We ran rev-vdW-DF2 with HSE06 band edges on phosphorus on the sulfur site in stibnite Sb₂S₃ (space group Pnma) (4c Wyckoff site, 3 Sb neighbors at an average of 2.72 Å, chemical potentials referenced to the elemental phases (Δμ_i = 0)) (remark: not checked against measurements) and found that its formation energy with Fermi level in mid gap is 1.17 eV and its most stable charge with Fermi level in mid gap is -1 e.
When an O atom (in C6H15O3Ti; bonded to C and Ti, and to Hf of the surface) of the adsorbed product of the step O-Ti(OiPr)3* + H2O → O-Ti(OH)(OiPr)2* + iPrOH (earlier: Ti(OiPr)4 binds at O-H and loses OiPr as iPrOH) on surface-hydroxylated m-HfO₂(1̄11) (2.3 OH_t and 2.3 OH_br per nm²) (adsorbed at a surface density of 0.76 × 10¹⁴ per cm²) is calculated with HSE06 ΔSCF on r2SCAN+rVV10 geometries (remark: its lab check passed, but had no case like this; the product may have lower forms), the core-level O 1s binding energy (from the vacuum level of the adsorbate-free surface, calibrated to one measured line) is 536.51 eV and the core-level O 1s binding-energy shift (relative to the substrate's own line) is 1.32 eV.
When triangular 15-atom Co islands on the (0001) surface of Co (space group P63/mmc) (unreconstructed, one layer high on the crystal's own sites, 6×6 cell, one bounded by A steps (square microfacets) and one by B steps (triangular microfacets)) is calculated with r2SCAN+rVV10 on rescaled PBEsol geometries (remark: not checked against measurements; a single point with large forces left, so relaxing it would change the energy; includes the corners and the periodic images), the energy of the A-step island minus the B-step island's is 359 meV and the energy of the A-step island minus the B-step island's (per atomic spacing of perimeter) is 21.8 meV.
We ran r2SCAN ΔSCF on HSE06 geometries on a Si atom (bonded to 3 O at 1.63 to 1.71 Å; 1.5 Å from the defect's centre; 1.1 Å into the amorphous SiO2 from the SiO2/HfO2 interface nearest the channel's upper face) at an O vacancy (charge 0; 0.6 Å into the amorphous SiO2 from the SiO2/HfO2 interface nearest the channel's upper face) in a stack of HfO2/SiO2 on Si(110) (remark: atoms' shifts narrowly missed their lab check; one small model of the interface; the frozen core made Si's shifts 12% too large in test molecules; includes this model's interface dipole) and found that its core-level Si 2p binding-energy shift (relative to the mean line inside the Si without the defect) is 2.04 eV.
When an O atom (bonded to 3 Hf at 2.06 to 2.08 Å; 2.5 Å from the defect's centre; 3.5 Å into the monoclinic HfO2(010) from the electrode's outer plane) at an O vacancy (4.0 Å into the monoclinic HfO2(010) from the electrode's outer plane) in a stack of Mo(110)-electrode/monoclinic HfO₂(010)/Mo(110)-electrode structure is calculated with r2SCAN ΔSCF (remark: atoms' shifts narrowly missed their lab check; one small model of the interface; the shift's zero is unsure by a few tenths of an eV), the core-level O 1s binding-energy shift (relative to the mean line 3 to 5.5 Å from the metal in the monoclinic HfO2(010) without the defect) is -0.20 eV.
When the etch step (*N)3Si(NH2) + HF(g) + NH3(g) → (*N)2SiF(NH2) + *NH + NH3(g) (HF breaking the Si-N back bond, with NH3 as the proton's relay) on β-Si3N4(10-10) with 4.5 NH2 and 4.5 NH per nm² (1.32 nm² cell) is calculated with r2SCAN+rVV10, the highest occupied level of the slab (before the step, relative to vacuum) is -4.84 eV, the lowest unoccupied level of the slab (before the step, relative to vacuum) is -0.72 eV, the highest occupied level of the slab (after the step, with any gaseous product gone, relative to vacuum) is -5.01 eV and the lowest unoccupied level of the slab (after the step, with any gaseous product gone, relative to vacuum) is -0.78 eV.
We ran hybrid DFT (HSE06) on magnesium on the titanium site in rutile (TiO₂) (total spin moment of 1 μB in the -1 charge state and 0 μB in the -2 charge state) (remark: one charge is never the lowest (negative U); depends on the cell's size; such energies were too low in their lab check) and found that its vertical emission energy if radiative (electron capture at charge -1) is 1.58 eV.
When hydrogen in an interstitial position in orthorhombic titanium silicide (TiSi₂) (space group Cmcm) is calculated with RPBE (remark: not checked against measurements), the formation energy relative to that of H's most stable site (extreme Si-rich limit, where a native defect costs no energy) is 0.37 eV.
When the N-terminated rock-salt TaN(111) / Al-terminated θ-CuAl2(110) junction (bottom-to-top order, 7:3 surface-cell match, maximum strain 1.6%, 17° twist between close-packed rows of successive crystals) is calculated with PBEsol + spin-orbit coupling + Landauer transport (remark: the same calculation in r2SCAN missed its lab check on sharp joins of pure metals; an idealized interface; a layer is distorted or partly rebuilt), the specific resistance is 5.29 fΩ m².
We ran rev-vdW-DF2//r2SCAN+rVV10 on the etch step (*Si)2SiBr2 + H2O(g) → (*Si)SiBr2(OH) + *SiH (H2O breaking the Si-Si back bond; once the site has reacted with 1 Br2) on Si(100)-2×1 with the dangling bond of every dimer atom saturated by one Br (computational cell spanning 1.18 nm² in the surface plane) (remark: r2SCAN+rVV10 missed its lab check on barriers; includes the strain of a crowded layer; one ligand starts as a bridge to another atom; other bonds change too) and found that its activation barrier (from the adsorbed state) is 0.54 eV, its transition-state energy (relative to the separated reactants) is 0.34 eV, its reverse barrier is 1.59 eV and its overall barrier (largest rise from any state to a later one) is 0.54 eV.
When Be on Ga's site next to Si on Ga's site in zinc-blende GaAs (space group F-43m) (charge 0, atom: Be with 4 As at 2.28 to 2.34 Å, part of the defect) is calculated with PBEsol ΔSCF on r2SCAN geometries (remark: such values missed their lab check, which had only other elements; one k-point can split like atoms by about 0.3 eV; less sure, as charge may have moved towards the hole), the core-level Be 1s binding-energy shift (relative to Be on Ga's site at charge -1) is 0.29 eV.
We ran DFT (r2SCAN) on C on O's site near the interface of amorphous Al2O3 on β-Ga2O3(-201) (depth 0.8 Å in β-Ga₂O₃ (from interface 1)) (remark: one site in one model; shallow levels aren't counted; the defect moves or rebonds away from this site; includes a wider rearrangement of the stack) and found that its stable charge with the Fermi level at the VBM of β-Ga2O3 is 6 e and its stable charge with the Fermi level at the CBM of β-Ga2O3 is -1 e.